- β-Si3N4(0001) with 6.0 Cl and 6.0 NH per nm², reaction HfCl4 → HfCl4 (which only trades Cl with the surface, and is left with no bond to it), 1.50 nm² cell, gas at 10 Pa: transition-state theory on r²SCAN+rVV10 (remark: this method missed its lab check on sticking probabilities; a product has no bond to the surface, and might desorb; the product can fall back, so it assumes a further step that takes 1 s) lg(r_net / s⁻¹) per site, competing pathways excluded, T = 150 °C -17.1, lg(r_net / s⁻¹) per site, competing pathways excluded, T = 250 °C -14.0, lg(r_net / s⁻¹) per site, competing pathways excluded, T = 350 °C -11.8, lg(r_net / s⁻¹) per site, competing pathways excluded, T = 450 °C -10.7
- clean (100)-oriented TiN surface, reaction Mn(iPr-amd)2 → Mn(iPr-amd)* + iPr-amd* (Mn(iPr-amd)2 = bis(N,N'-diisopropylacetamidinato)manganese) at a full inhibitor layer of aniline (bound by aniline → C6H6N* + ½ H2; 4.5 per nm²), less one molecule per cell,, surface cell area 1.78 nm², p = 10 Pa: transition-state theory on optB88-vdW//r²SCAN+rVV10 (remark: not checked against measurements; a surface atom is drawn up, over an unknown barrier; from a constrained structure, not a true saddle; the final products' energy is unknown; the top may be a constrained point on the way into the layer; with estimated vibrations) lg(r_net / s⁻¹) per site, competing pathways excluded, T = 150 °C -48.4, lg(r_net / s⁻¹) per site, competing pathways excluded, T = 250 °C -40.1, lg(r_net / s⁻¹) per site, competing pathways excluded, T = 350 °C -34.4
- amorphous SiO₂ surface with an OH density of 4.1 nm⁻², reaction OH* + Si(OH)(OtBu)3 → C12H27O4Si* + H2O (Si(OH)(OtBu)3 = tris(tert-butoxy)(hydroxy)silane) at a full inhibitor layer of (dimethylamino)trimethylsilane (bound by SiMe3(NMe2) + H* → SiC3H9* + C2H7N; 2.8 per nm²), less one molecule per cell,, surface cell area 1.45 nm², p = 10 Pa: transition-state theory on r²SCAN+rVV10 (remark: not checked against measurements; one patch of a glass that a learned potential made; the slab has a lower form; with estimated vibrations) lg(r_net / s⁻¹) per site, competing pathways excluded, T = 150 °C -10.7, lg(r_net / s⁻¹) per site, competing pathways excluded, T = 250 °C -9.3, lg(r_net / s⁻¹) per site, competing pathways excluded, T = 350 °C -8.3
- bare Cu(110), reaction [C4H9S]* + HfCl4 → Cl* + [C4H9S]HfCl3 at a full inhibitor layer of butanethiol (bound by BuSH → C4H9S* + ½ H2; 5.6 per nm²), less one molecule per cell,, 1.08 nm² cell, gas at 10 Pa: transition-state theory on optB88-vdW//r²SCAN+rVV10 (remark: not checked against measurements; from a constrained structure, not a true saddle; the products lie above the transition state; the separated products may be too high; the top may be a constrained point on the way into the layer; with estimated vibrations) lg(r_net / s⁻¹) per site, competing pathways excluded, T = 150 °C -5.5, lg(r_net / s⁻¹) per site, competing pathways excluded, T = 250 °C -3.3, lg(r_net / s⁻¹) per site, competing pathways excluded, T = 350 °C -1.9
- Si(100) (2×1) reconstructed surface with every dimer atom capped by one Cl, reaction Cl* + MoOCl4 → MoOCl5* (bound by one of its O in the place of that Cl), surface cell area 1.18 nm², p = 10 Pa: transition-state theory on optB88-vdW//r²SCAN+rVV10 (remark: r2SCAN+rVV10 missed its lab check on sticking probabilities; the product can fall back, so it assumes a further step that takes 1 s; with estimated vibrations) lg(r_net / s⁻¹) per site, competing pathways excluded, T = 150 °C -10.6, lg(r_net / s⁻¹) per site, competing pathways excluded, T = 250 °C -11.0, lg(r_net / s⁻¹) per site, competing pathways excluded, T = 350 °C -11.2, lg(r_net / s⁻¹) per site, competing pathways excluded, T = 450 °C -11.4
- amorphous HfO₂ surface with an OH density of 6.7 nm⁻², reaction O-[C3H9Si]* + ZrCp(NMe2)3 → O-Zr(C5H5)(NMe2)2* + [C3H9Si]NMe2 (ZrCp(NMe2)3 = (cyclopentadienyl)tris(dimethylamido)zirconium) at a full inhibitor layer of (dimethylamino)trimethylsilane (bound by SiMe3(NMe2) + H* → SiC3H9* + C2H7N; 2.5 per nm²), surface cell area 1.19 nm², p = 10 Pa: transition-state theory on optB88-vdW//r²SCAN+rVV10 (remark: not checked against measurements; a higher saddle may lie on the way; a spectator ligand has slipped on or left its metal; from a constrained structure, not a true saddle; one patch of a glass that a learned potential made; with estimated vibrations) lg(r_net / s⁻¹) per site, competing pathways excluded, T = 150 °C -27.5, lg(r_net / s⁻¹) per site, competing pathways excluded, T = 250 °C -23.3, lg(r_net / s⁻¹) per site, competing pathways excluded, T = 350 °C -20.4
- clean Mo(110) surface, reaction 2 SiC4H11O3* → Si2C4H13O6* + C4H9* at a full inhibitor layer of butyltrihydroxysilane (bound by Si(nBu)(OH)3 → SiC4H11O3* + ½ H2; 5.2 per nm²), 1.54 nm² of surface per supercell: transition-state theory on optB88-vdW//r²SCAN+rVV10 (remark: r2SCAN+rVV10 missed its lab check on layers' densities and losses; from a constrained structure, not a true saddle; other bonds change too; the product can fall back, so it assumes a further step that takes 1 s; the products may lie far above their lowest places; with estimated vibrations) lg(r_net / s⁻¹) per site, competing pathways excluded, T = 150 °C -25.4, lg(r_net / s⁻¹) per site, competing pathways excluded, T = 250 °C -20.5, lg(r_net / s⁻¹) per site, competing pathways excluded, T = 350 °C -17.2, lg(r_net / s⁻¹) per site, competing pathways excluded, T = 450 °C -14.9
- bare β-Mo2N(001), reaction MoCl5 → MoCl4* + Cl*, surface cell area 1.44 nm², p = 10 Pa: transition-state theory on optB88-vdW//r²SCAN+rVV10 (remark: r2SCAN+rVV10 missed its lab check on sticking probabilities; its electronic state is in doubt; r2SCAN+rVV10's magnetism here may be an artefact; the slab has a lower form) lg(r_net / s⁻¹) per site, competing pathways excluded, T = 150 °C 4.2, lg(r_net / s⁻¹) per site, competing pathways excluded, T = 250 °C 4.0, lg(r_net / s⁻¹) per site, competing pathways excluded, T = 350 °C 3.7, lg(r_net / s⁻¹) per site, competing pathways excluded, T = 450 °C 3.3
- bare Ru(0001), reaction C3H4F3S* → C3H3F3 + SH* at a full inhibitor layer of CF3C2H4SH (bound by CF3C2H4SH → C3H4SF3* + ½ H2; 5.7 per nm²), 1.57 nm² cell: transition-state theory on rev-vdW-DF2//r²SCAN+rVV10 (remark: r2SCAN+rVV10 missed its lab check on layers' densities and losses; the loss may only thin the layer; with estimated vibrations) lg(r_net / s⁻¹) per site, competing pathways excluded, T = 150 °C -8.6, lg(r_net / s⁻¹) per site, competing pathways excluded, T = 250 °C -4.5, lg(r_net / s⁻¹) per site, competing pathways excluded, T = 350 °C -1.6, lg(r_net / s⁻¹) per site, competing pathways excluded, T = 450 °C 0.4
- Si₀.₅Ge₀.₅(100) terminated with OH on the Si atom and H on the Ge atom of every dimer, on alternate sides of the row, reaction Ru(tmm)(CO)3 → Ru(tmm)(CO)2* + CO (Ru(tmm)(CO)3 = tricarbonyl(trimethylenemethane)ruthenium) at a full inhibitor layer of (dimethylamino)trimethylsilane (bound by SiMe3(NMe2) + H* → SiC3H9* + C2H7N; 3.3 per nm²), surface cell area 1.22 nm², p = 10 Pa: transition-state theory on HSE06-D3(BJ)//r²SCAN+rVV10 (remark: not checked against measurements; from a constrained structure, not a true saddle; one random arrangement of the alloy; the final products' energy is unknown; with estimated vibrations) lg(r_net / s⁻¹) per site, competing pathways excluded, T = 150 °C -72.2, lg(r_net / s⁻¹) per site, competing pathways excluded, T = 250 °C -58.7, lg(r_net / s⁻¹) per site, competing pathways excluded, T = 350 °C -49.5
- clean W(110) surface, reaction Ru(tmm)(CO)3 → Ru(tmm)(CO)2* + CO* (Ru(tmm)(CO)3 = tricarbonyl(trimethylenemethane)ruthenium) at a full inhibitor layer of aniline (bound by aniline → C6H6N* + ½ H2; 2.7 per nm²), surface cell area 1.48 nm², p = 10 Pa: transition-state theory on r²SCAN+rVV10 (remark: not checked against measurements; the product can fall back, so it assumes a further step that takes 1 s; with estimated vibrations) lg(r_net / s⁻¹) per site, competing pathways excluded, T = 150 °C 1.4, lg(r_net / s⁻¹) per site, competing pathways excluded, T = 250 °C -2.1, lg(r_net / s⁻¹) per site, competing pathways excluded, T = 350 °C -4.5
- amorphous Al2O3 with 7.2 OH per nm², reaction O-[C3H9Si]* + ZnEt2 → O-ZnEt* + [C3H9Si]Et (ZnEt2 = diethylzinc) at a full inhibitor layer of (dimethylamino)trimethylsilane (bound by SiMe3(NMe2) + H* → SiC3H9* + C2H7N; 2.7 per nm²), less one molecule per cell,, 1.11 nm² cell, gas at 10 Pa: transition-state theory on HSE06-D3(BJ)//r²SCAN+rVV10 (remark: not checked against measurements; one patch of a glass that a learned potential made; the slab has a lower form; with estimated vibrations) lg(r_net / s⁻¹) per site, competing pathways excluded, T = 150 °C -16.5, lg(r_net / s⁻¹) per site, competing pathways excluded, T = 250 °C -13.1, lg(r_net / s⁻¹) per site, competing pathways excluded, T = 350 °C -11.2